{"formula": "P-4m2 phase of Si3Ge with aluminum substituted for 0.521% of its silicon atoms (1.9×10²⁰ dopants per cm³)", "case": "chemically ordered alloy, supercell of neutral dopants, mm2 dopant site with 2 Si and 2 Ge nearest neighbors, lattice constants from undoped r2SCAN, SOC not included", "xc": "LAK on r2SCAN geometries", "remark": "not checked against measurements; another form is close in energy, and other methods may prefer it", "Fermi level below the valence band edge (undoped host with as many holes in jellium) [eV]": 0.120}
{"formula": "F-43m BAs containing 5.7×10²⁰ cm⁻³ of Ge_As defects (1.56% of As sites)", "case": "neutral dopants arranged periodically, fixed undoped r2SCAN cell, without spin-orbit interaction", "xc": "TASK on r2SCAN geometries", "remark": "not checked against measurements", "Fermi level below the valence band edge [eV]": 0.278, "Fermi level below the conduction band edge [eV]": 1.801}
{"formula": "F-43m BAs containing 5.7×10²⁰ cm⁻³ of Mg_B defects (1.56% of B sites)", "case": "neutral dopants arranged periodically, fixed undoped r2SCAN cell, without spin-orbit interaction", "xc": "LAK on r2SCAN geometries", "remark": "not checked against measurements", "Fermi level below the valence band edge (undoped host with as many holes in jellium) [eV]": 0.249}
{"formula": "AlSb (F-43m) with Mg on 6.25% of the Al sites (1.1×10²¹ cm⁻³)", "case": "periodic array of neutral dopants, at the undoped r2SCAN+rVV10 lattice, no spin-orbit coupling", "xc": "r2SCAN", "remark": "not checked against measurements", "Fermi level below the valence band edge (undoped host with as many holes in jellium) [eV]": 0.271}
{"formula": "F-43m ZnSe containing 3.4×10²⁰ cm⁻³ of Na_Zn defects (1.56% of Zn sites)", "case": "neutral dopants arranged periodically, fixed undoped r2SCAN cell, without spin-orbit interaction", "xc": "LAK on r2SCAN geometries", "remark": "not checked against measurements", "Fermi level below the valence band edge (undoped host with as many holes in jellium) [eV]": 0.089}
{"formula": "γ-InSe (R3m) with As on 6.25% of the Se sites (1.1×10²¹ cm⁻³)", "case": "bulk layered crystal, periodic array of neutral dopants, site beside 3 In (in its layer's lower half, along z), at the undoped r2SCAN+rVV10 lattice, site symmetry 3m, no spin-orbit coupling", "xc": "LAK on r2SCAN+rVV10 geometries", "remark": "not checked against measurements; another form is close in energy, and other methods may prefer it", "Fermi level below the valence band edge (undoped host with as many holes in rigid bands) [eV]": 0.462, "density of states at the Fermi level (undoped host with as many holes in rigid bands) [per eV per cm³]": 4.1e+21}
{"formula": "2H-MoSe2 (P63/mmc) containing 2.0×10²¹ cm⁻³ substitutional Sb_Se defects (6.25% of Se sites)", "case": "bulk layered compound, periodic impurities in the neutral charge state, lattice vectors from r2SCAN+rVV10 before doping, SOC off", "xc": "r2SCAN on r2SCAN+rVV10 geometries", "remark": "not checked against measurements; the sampled k-points may miss some valleys", "Fermi level below the valence band edge (undoped host with as many holes in jellium) [eV]": 0.464}
{"formula": "c-BN:Be (F-43m) with Be_B on 1.56% of B sites, 1.3×10²¹ cm⁻³", "case": "neutral dopants arranged periodically, fixed undoped r2SCAN cell, without spin-orbit interaction", "xc": "TASK on r2SCAN geometries", "remark": "not checked against measurements", "Fermi level below the valence band edge (undoped host with as many holes in jellium) [eV]": 0.207}
{"formula": "AlAs:Be (F-43m, [Be] = 1.4×10²¹ cm⁻³, 6.25% of the Al sublattice)", "case": "neutral dopants arranged periodically, fixed undoped r2SCAN cell, without spin-orbit interaction", "xc": "HSE06 on r2SCAN geometries", "remark": "not checked against measurements", "Fermi level below the valence band edge (undoped host with as many holes in rigid bands) [eV]": 0.238, "density of states at the Fermi level (undoped host with as many holes in rigid bands) [per eV per cm³]": 8.6e+21}
{"formula": "F-43m CdTe containing 2.3×10²⁰ cm⁻³ of Li_Cd defects (1.56% of Cd sites)", "case": "periodic doping, neutral charge state, lattice vectors held at pristine r2SCAN+rVV10 values, SOC off", "xc": "TASK on r2SCAN geometries", "remark": "not checked against measurements", "Fermi level below the valence band edge (undoped host with as many holes in rigid bands) [eV]": 0.081, "density of states at the Fermi level (undoped host with as many holes in rigid bands) [per eV per cm³]": 4.3e+21}
{"formula": "P-4m2 phase of GaAlAs2 with cadmium substituted for 3.12% of its gallium atoms (3.4×10²⁰ dopants per cm³)", "case": "ordered alloy supercell, periodic charge-neutral doping, pristine r2SCAN lattice constants, SOC not included", "xc": "LAK on r2SCAN geometries", "remark": "not checked against measurements", "Fermi level below the valence band edge (undoped host with as many holes in jellium) [eV]": 0.120}
{"formula": "F-43m AlP containing 7.6×10²⁰ cm⁻³ of Mg_Al defects (3.12% of Al sites)", "case": "neutral dopants arranged periodically, fixed undoped r2SCAN cell, without spin-orbit interaction", "xc": "HSE06 on r2SCAN geometries", "remark": "not checked against measurements", "Fermi level below the valence band edge (undoped host with as many holes in jellium) [eV]": 0.139}